DFT results

Calculations on an orthorhombic (Pca2_1) HfO2(001) ferroelectric capacitor with W(110) electrodes at zero bias (8 cation planes thick, bcc W strained to fit the film, abrupt single-domain model, polarization counted from cubic fluorite, with 1/2 O removed and 1/2 N added for each outermost cation at its top interface) with RPBE on r2SCAN+rVV10 geometries (remark: not checked against measurements; such voltages were far off in lab checks, mostly with the wrong sign) yield a built-in voltage (Φ_Bn,top − Φ_Bn,bottom)/q at D = 0 of -0.40 V.
Calculations on a short-circuited capacitor of tetragonal P4mm BaTiO3(001) with VN(001) electrodes (film of 16 cation layers with TiO2 bottom and BaO top terminations, rocksalt VN electrodes matched to the film in-plane lattice, sharp interfaces, monodomain) with r2SCAN+rVV10 (remark: not checked against measurements; carriers spilled into the film in r2SCAN+rVV10, so barriers and fields reflect a pinned band edge, not the interface; such voltages were far off in lab checks, mostly with the wrong sign) yield a built-in voltage (Φ_Bn,top − Φ_Bn,bottom)/q at D = 0 of -0.11 V.
Calculations on an orthorhombic (Pca2_1) HfO2(111) ferroelectric capacitor with Ru(0001) electrodes at zero bias (6 cation planes thick, hcp Ru strained to fit the film, abrupt single-domain model, polarization counted from cubic fluorite, with 1/2 O removed and 1/2 N added for each outermost cation at its top interface) with LDA on r2SCAN+rVV10 geometries (remark: not checked against measurements; such voltages were far off in lab checks, mostly with the wrong sign) yield a built-in voltage (Φ_Bn,top − Φ_Bn,bottom)/q at D = 0 of -0.17 V.
Calculations on a short-circuited TiN(111)/ZrO2(001)/TiN(111) capacitor with a polar Pca2_1 film and Ti-terminated electrodes (8 cation planes thick, rock-salt TiN strained to fit the film, abrupt single-domain model, polarization counted from cubic fluorite, with 1 O removed for each outermost cation at its top interface) with TASK on r2SCAN+rVV10 geometries (remark: not checked against measurements; a band edge is near the Fermi level in r2SCAN+rVV10, so carriers may spill into the film; electrons in the film probably pin an interface's barrier; such voltages were far off in lab checks, mostly with the wrong sign) yield a built-in voltage (Φ_Bn,top − Φ_Bn,bottom)/q at D = 0 of 0.07 V.